{"formula": "wolframite-type nickel tungsten oxide", "case": "Al_Ni, 1 out of 4", "xc": "AM05", "remark": "not the ground state", "total spin moment ms of the cell [μ_B]": 5, "maximum site-projected spin moment [μ_B]": 1.351}
{"formula": "Ga2InN2As", "sg": "P3m1", "case": "Eu_In (site 2 of 2), 1 out of 8", "xc": "GGA-PBEsol", "remark": "doubtful", "total spin moment ms of the cell [μ_B]": 6.457, "maximum site-projected spin moment [μ_B]": 6.292}
{"formula": "rock-salt tin(II) selenide", "sg": "Fm-3m", "case": "Mo_Sn, 1 out of 16", "xc": "PBE0-1/3", "total spin moment ms of the cell [μ_B]": 4, "maximum site-projected spin moment [μ_B]": 2.523}
{"formula": "scheelite-type barium molybdate(VI)", "sg": "I41/a", "case": "Rh_Mo, 1 out of 4", "xc": "r²SCAN", "total spin moment ms of the cell [μ_B]": 1, "maximum site-projected spin moment [μ_B]": 0.387}
{"formula": "Al3Ga4N3P4", "sg": "Cm", "case": "V_Al (q = 0) (next to 1 N), 42 atoms per supercell", "xc": "r2SCAN+D4", "remark": "doubtful", "total spin moment ms of the cell [μ_B]": 0.323, "maximum site-projected spin moment [μ_B]": 0.024}
{"formula": "MgSr2SO6", "sg": "Fm-3m", "case": "Ag_Mg, 1 out of 4", "xc": "rSCAN", "remark": "doubtful", "total spin moment ms of the cell [μ_B]": 0.190, "maximum site-projected spin moment [μ_B]": 0.016}
{"formula": "SrBi2O6", "sg": "P-31m", "case": "Ge substituting for Bi, 1 in 6", "xc": "GGA-PBEsol", "total spin moment ms of the cell [μ_B]": 1, "maximum site-projected spin moment [μ_B]": 0.143}
{"formula": "powellite (calcium molybdenum oxide)", "case": "Pt_Mo, 1 out of 4", "xc": "GGA-PBEsol", "total spin moment ms of the cell [μ_B]": 2, "maximum site-projected spin moment [μ_B]": 0.576}